Ge2ScSbTe5 in Cm, (010) surface, 11.9 Å film | PBEsol | electron affinity χ: 3.94 eV
BaSrZrPbO6 in F-43m, cubic | HSE06@PBE | calculated band-gap energy: 4.20 eV
CsRbPtCl6 in F-43m, cubic, (110) slab, film thickness 7.4 Å | PBEsol | electron affinity χ: 4.68 eV
BAlSb2 in R3m, rhombohedral, Vac_Al (q = 0) defect, 28-atom supercell | PBE | mean radial displacement of the defect's first coordination shell (positive outward): -0.326 Å | displacement d_max of the most displaced host atom: 0.419 Å